DFT results

| Crystal | Space group | Case | Functional | Remark | Substitution energy [eV] |
|---|---|---|---|---|---|
| D022 niobium trialuminide | I4/mmm | niobium-site zinc (ZnNb), 1 in 9 | PET-OMAD-S (machine-learned potential) | - | 2.31 |
| orthorhombic Ca2Au3Zn4Sn | C222 | gold-site nickel (NiAu) (8-fold site), 1 in 9 | HSE06 | - | 0.53 |
| tetragonal ScZrS | P4/nmm | scandium-site molybdenum (MoSc), 1 in 8 | LDA | doubtful: it includes the strain energy of another functional's geometry | 3.31 |
| monoclinic InGa4AlP6 | C2 | indium-site cadmium (CdIn), 1 in 4 | LDA | doubtful: it includes the strain energy of another functional's geometry | 1.09 |
| tetragonal Hf2CrSi2 | P4/mbm | chromium-site copper (CuCr), 1 in 6 | r2SCAN+rVV10 | doubtful: it includes the strain energy of another functional's geometry | -0.14 |
| monoclinic sodium ferrite | Pc | oxygen-site fluorine (FO) (site 2 of 2), 1 in 16 | HSE06 | - | -0.54 |
| TaWMo3 | I4mm | Nb substituting for W, 1 in 5 | MS0 | doubtful: it includes the strain energy of another functional's geometry | -0.31 |
| trigonal SbTe | P-3m1 | antimony-site chromium (CrSb) (site 3 of 3), 1 in 18 | HSE06+D3(BJ) | doubtful: it includes the strain energy of another functional's geometry | 0.44 |
| galena (lead sulfide) | - | sulfur-site iodine (IS), 1 in 16 | PET-MAD-S 1.6 (machine-learned potential) | - | 0.89 |
| monoclinic InAu2Sb | Pm | indium-site cadmium (CdIn), 1 in 8 | PBEsol | - | 0.22 |
| monoclinic In4Ga4As7Sb | Pm | indium-site lead (PbIn) (site 4 of 4), 1 in 8 | PBEsol | - | 1.13 |
| hexagonal LaAuSi | P-6m2 | lanthanum-site yttrium (YLa), 1 in 8 | vdW-DF-cx | doubtful: it includes the strain energy of another functional's geometry | 0.09 |
| cubic ScCoGa3 | Pm-3m | gallium-site lithium (LiGa) (14-fold site), 1 in 18 | HSE06 | - | -0.18 |
| Cs3RbBr4 | I4/mmm | Na substituting for Rb, 1 in 5 | MACE-MPA-0 (machine-learned potential) | - | 0.72 |
| monoclinic Au5Ag2Zn5 | C2/m | gold-site cadmium (CdAu) (next to 4 Ag, 2 Au and 6 Zn), 1 in 15 | PET-OMat-S (machine-learned potential) | - | 0.47 |
| rhombohedral MnCo4Ga3 | R-3m | gallium-site aluminum (AlGa) (14-fold site), 1 in 12 | SevenNet-l3i5 (machine-learned potential) | - | -0.61 |